FeBr2, free-standing 2D crystal by DFT (LDA) -> work function 5.2 eV
TiGeS2Se2, free-standing 2D crystal by DFT-PBE -> work function 6.0 eV
TaWS4, sheet, +0.75% uniaxial strain in its plane, at right angles to a shortest lattice vector by DFT-PBEsol -> work function 5.9 eV
CrTaSe4, sheet, +1.6% uniaxial strain along a shortest lattice vector by DFT-PBE -> work function 5.0 eV
WTaS2Se2, free-standing 2D crystal by PW91 (remark: doubtful) -> work function 5.7 eV
ReMo2S6, free-standing 2D crystal by BLYP -> work function 4.0 eV
TiSe2, free-standing 2D crystal by PW91 -> work function 5.4 eV
SnHfS2Te2, free-standing 2D crystal by RPBE (remark: doubtful) -> work function 5.2 eV